Simulation summary

orthorhombic Mg2ZrIr3 (#65)
functional: DFT (r2SCAN)
distance between the nearest magnesium and iridium atoms: 2.70 angstrom
distance between the nearest zirconium and iridium atoms: 2.71 angstrom

BaPa(PO4)2 (C2/c)
functional: DFT (r2SCAN)
distance between the nearest phosphorus and oxygen atoms: 1.54 angstrom
distance between the nearest protactinium and oxygen atoms: 2.32 angstrom
distance between the nearest barium and oxygen atoms: 2.78 angstrom

orthorhombic YPd4Al (#65)
functional: DFT (r2SCAN)
distance between the nearest palladium and aluminum atoms: 2.54 angstrom
distance between the nearest yttrium and palladium atoms: 2.91 angstrom

monoclinic RbCrGeS3 (#11)
functional: DFT (r2SCAN)
distance between the nearest germanium and sulfur atoms: 2.30 angstrom
distance between the nearest chromium and sulfur atoms: 2.37 angstrom
distance between the nearest rubidium and sulfur atoms: 3.32 angstrom

tetragonal MgPdZn2 (#139)
functional: DFT (r2SCAN)
distance between the nearest magnesium and palladium atoms: 2.68 angstrom
Zn–Zn nearest-neighbor distance: 2.68 angstrom

orthorhombic CsSrGaS3 (#63)
functional: r2SCAN+rVV10
distance between the nearest gallium and sulfur atoms: 2.22 angstrom
distance between the nearest strontium and sulfur atoms: 2.95 angstrom
distance between the nearest cesium and sulfur atoms: 3.56 angstrom

tetragonal La2Ni3PtGa4 (#115)
functional: DFT (r2SCAN)
distance between the nearest nickel and gallium atoms: 2.42 angstrom
distance between the nearest platinum and gallium atoms: 2.50 angstrom
distance between the nearest lanthanum and nickel atoms: 3.21 angstrom

orthorhombic NaAuNpSe3 (#63)
functional: r2SCAN+rVV10
distance between the nearest gold and selenium atoms: 2.54 angstrom
distance between the nearest neptunium and selenium atoms: 2.86 angstrom
distance between the nearest sodium and selenium atoms: 3.10 angstrom

monoclinic PdSn2Cl6 (#14)
functional: r2SCAN+rVV10
distance between the nearest palladium and chlorine atoms: 2.31 angstrom
distance between the nearest tin and chlorine atoms: 2.62 angstrom

monoclinic TlYTe2O8 (#15)
functional: DFT (r2SCAN)
distance between the nearest tellurium and oxygen atoms: 1.84 angstrom
distance between the nearest yttrium and oxygen atoms: 2.20 angstrom
distance between the nearest thallium and oxygen atoms: 2.82 angstrom

Rb2CaEuBi2 (P-4m2)
functional: r2SCAN+rVV10
distance between the nearest calcium and bismuth atoms: 3.27 angstrom
distance between the nearest europium and bismuth atoms: 3.27 angstrom
distance between the nearest rubidium and bismuth atoms: 3.72 angstrom

Na2MnHfS4 (P2/m)
functional: DFT (r2SCAN)
distance between the nearest hafnium and sulfur atoms: 2.54 angstrom
distance between the nearest manganese and sulfur atoms: 2.59 angstrom
distance between the nearest sodium and sulfur atoms: 2.80 angstrom

trigonal Ba2CaS3 (#164)
functional: r2SCAN+rVV10
distance between the nearest calcium and sulfur atoms: 2.94 angstrom
distance between the nearest barium and sulfur atoms: 3.15 angstrom

hexagonal Te (tellurium) (#186)
functional: r2SCAN+rVV10
Te–Te nearest-neighbor distance: 3.04 angstrom

rhombohedral NiCo3Cr8S16 (#160)
functional: DFT (r2SCAN)
distance between the nearest nickel and sulfur atoms: 2.26 angstrom
distance between the nearest cobalt and sulfur atoms: 2.28 angstrom
distance between the nearest chromium and sulfur atoms: 2.39 angstrom

orthorhombic ScHfCu10 (#47)
functional: DFT (r2SCAN)
Cu–Cu nearest-neighbor distance: 2.38 angstrom
distance between the nearest hafnium and copper atoms: 2.77 angstrom
distance between the nearest scandium and copper atoms: 2.78 angstrom

monoclinic Mg7In2Ga2 (#12)
functional: DFT (r2SCAN)
distance between the nearest magnesium and gallium atoms: 2.73 angstrom
distance between the nearest magnesium and indium atoms: 3.00 angstrom

RuCuZn6 (Cmmm)
functional: DFT (r2SCAN)
distance between the nearest copper and zinc atoms: 2.47 angstrom
Zn–Zn nearest-neighbor distance: 2.56 angstrom
distance between the nearest ruthenium and zinc atoms: 2.62 angstrom

orthorhombic TaNb12Pd3 (#47)
functional: DFT (r2SCAN)
Nb–Nb nearest-neighbor distance: 2.51 angstrom
distance between the nearest niobium and palladium atoms: 2.88 angstrom
distance between the nearest tantalum and niobium atoms: 2.91 angstrom

Hf2V3Ge (P63/mmc)
functional: DFT (r2SCAN)
V–V nearest-neighbor distance: 2.46 angstrom
distance between the nearest vanadium and germanium atoms: 2.65 angstrom
distance between the nearest hafnium and vanadium atoms: 2.97 angstrom

monoclinic Rb3ZrS3 (#12)
functional: r2SCAN+rVV10
distance between the nearest zirconium and sulfur atoms: 2.42 angstrom
distance between the nearest rubidium and sulfur atoms: 3.13 angstrom

orthorhombic CuAl2 (copper dialuminide) (#62)
functional: DFT (r2SCAN)
distance between the nearest copper and aluminum atoms: 2.40 angstrom

cubic MnCoPdGa (#216)
functional: DFT (r2SCAN)
distance between the nearest cobalt and gallium atoms: 2.58 angstrom
distance between the nearest manganese and cobalt atoms: 2.58 angstrom
distance between the nearest manganese and palladium atoms: 2.58 angstrom

triclinic NaHg2I5 (#1)
functional: r2SCAN+rVV10
distance between the nearest mercury and iodine atoms: 2.70 angstrom
distance between the nearest sodium and iodine atoms: 3.06 angstrom

rhombohedral KNa2YCl6 (#146)
functional: r2SCAN+rVV10
distance between the nearest yttrium and chlorine atoms: 2.64 angstrom
distance between the nearest sodium and chlorine atoms: 2.71 angstrom
distance between the nearest potassium and chlorine atoms: 3.00 angstrom

monoclinic K2LaBiTe4 (#10)
functional: r2SCAN+rVV10
distance between the nearest bismuth and tellurium atoms: 3.17 angstrom
distance between the nearest lanthanum and tellurium atoms: 3.22 angstrom
distance between the nearest potassium and tellurium atoms: 3.49 angstrom

monoclinic ZrTi4Rh (#12)
functional: DFT (r2SCAN)
distance between the nearest titanium and rhodium atoms: 2.56 angstrom
Ti–Ti nearest-neighbor distance: 2.70 angstrom
distance between the nearest zirconium and rhodium atoms: 2.77 angstrom

YbIF (P-62m)
functional: r2SCAN+rVV10
distance between the nearest ytterbium and fluorine atoms: 2.17 angstrom
distance between the nearest ytterbium and iodine atoms: 3.02 angstrom

triclinic Cs2As2Te5 (#2)
functional: r2SCAN+rVV10
distance between the nearest arsenic and tellurium atoms: 2.63 angstrom
distance between the nearest cesium and arsenic atoms: 3.74 angstrom

rhombohedral SrIn8Bi6 (#148)
functional: r2SCAN+rVV10
distance between the nearest indium and bismuth atoms: 3.06 angstrom
distance between the nearest strontium and bismuth atoms: 3.50 angstrom

orthorhombic Hf3GeC (#63)
functional: DFT (r2SCAN)
distance between the nearest hafnium and carbon atoms: 2.26 angstrom
distance between the nearest hafnium and germanium atoms: 2.75 angstrom

orthorhombic Sc6MgPt5 (#71)
functional: DFT (r2SCAN)
distance between the nearest scandium and platinum atoms: 2.75 angstrom
distance between the nearest scandium and magnesium atoms: 2.93 angstrom